{"compound": "H-capped Si0.5Ge0.5(100)-(2×1) surface (one H per dimer atom) in which 1.6 H per nm² have been exchanged for F", "system": "recoil ejection of SiF from the surface, collective outward surface-normal kick of SiF, 1 Si-Si and 2 Si-Ge substrate bonds, Si 1.55 Å below the highest atom, 1.22 nm² cell, 0 K", "method": "r2SCAN molecular dynamics", "remark": "not checked against measurements; the threshold for a recoil of one of its atoms alone could be quite different", "energy threshold for recoil-induced ejection (E_thr) [eV]": 7.67, "threshold recoil energy / frozen-atom removal energy": 1.27}
{"compound": "Si(111):H (1 H per top Si) + 3.5 HCl/nm²", "system": "recoil ejection of H from the surface, outward normal impulse on the hydrogen atom, bound to 1 surface silicon atom and recessed 0.20 Å from the highest atom, 1.15 nm² simulation cell at 0 K", "method": "r2SCAN molecular dynamics", "remark": "this method missed its lab check on differences between elements' cohesive energies", "energy threshold for recoil-induced ejection (E_thr) [eV]": 4.24, "threshold recoil energy / frozen-atom removal energy": 1.11}